Simulation summary

According to HSE06, Hf-site W neighboring O-site F (W(Hf)–F(O)) in HfZrO4 (hafnium zirconate) (Pc) (polar orthorhombic phase, Hf and Zr in alternate (001) planes, charge -1, spin 1, on the O site with 2 Hf and 1 Zr at a mean 2.11 Å, about C1 symmetry, nucleus: W with 5 O at 2.05 to 2.25 Å, 1 F at 2.32 Å and 1 Zr at 2.81 Å, part of the defect and with the most spin) (remark: transition-metal guests' couplings missed their lab check; the orbital term is left out, and may be large; the isotropic part lacks core polarization; in a test radical the isotropic part was over 25% off the all-electron value) has a b(¹⁸³W) (hyperfine tensor with A∥ = a + 2b) of 7.80 MHz.